First-principles data

| Crystal | Symmetry | Functional | Shortest P–P distance [Å] | Th–S nearest-neighbor distance [Å] |
|---|---|---|---|---|
| ThPS | P4/nmm | DFT-r2SCAN | 2.81 | 2.93 |